VPd3 on Ge(110) by DFT (r2SCAN) -> interfacial energy γ 0.05 J m-2